compound, system, theory, remark, result
reaction Ta(NH3)(Cp)* → Ta(NH2)(Cp)* + H* on N-terminated ε-TaN(10-11), -, harmonic transition-state theory on r2SCAN+rVV10//rev-vdW-DF2, "the same calculation in rev-vdW-DF2 missed its lab check on barriers; the barrier may be far too high, as the path may not begin at the reactant's lowest pose", "log10 of the forward rate constant in s⁻¹ (200 °C) 4.7; log10 of the forward rate constant in s⁻¹ (300 °C) 6.4; log10 of the forward rate constant in s⁻¹ (400 °C) 7.6; log10 of the backward rate constant in s⁻¹ (300 °C, per site at unit coverages) -7.3"
reaction Cu(hfac)(vtms)* + H* → Cu(vtms)* + Hhfac* on Cu(111), "Hhfac: hexafluoroacetylacetone (enol), hfac: hexafluoroacetylacetonate, vtms: vinyltrimethylsilane, SiC5H12", harmonic transition-state theory on r2SCAN+rVV10//rev-vdW-DF2, "the same calculation in rev-vdW-DF2 missed its lab check on barriers; the saddle is only one stage's, and another may be higher; DFT didn't follow the whole path", "log10 of the forward rate constant in s⁻¹ (200 °C, per site at unit coverages) 2.7; log10 of the forward rate constant in s⁻¹ (300 °C, per site at unit coverages) 4.6; log10 of the forward rate constant in s⁻¹ (400 °C, per site at unit coverages) 5.9; log10 of the backward rate constant in s⁻¹ (300 °C, per site at unit coverages) 11.0"